DFT results

| formula | symmetry | case | functional | remark | result |
|---|---|---|---|---|---|
| ordered Sn0.5Ge0.5Se | P21/m | atomically thin sheet, N = 4 layers | HSE06@PBE | - | computed E_g (direct) 1.260 eV |
| GeSi2N4 | P21/m | neutral N vacancy (site 3 of 4), 28-atom cell | RPBE | doubtful | total magnetization of the cell 0.500 μB; maximum spin magnetic moment on a single atom 0.110 μB |